First-principles data

- Mn2Co3Zn3 (space group No. 47): r2SCAN with spin–orbit coupling m_orb(Mn) for M ∥ a 0.017 μ_B, orbital moment μ_L of Mn for b-axis magnetisation 0.014 μ_B
- Bi6MnSe10 (space group R-3m): r2SCAN with spin–orbit coupling Mn orbital moment for magnetization along the c axis 0.012 μ_B, m_orb(Mn) for M ∥ a 0.012 μ_B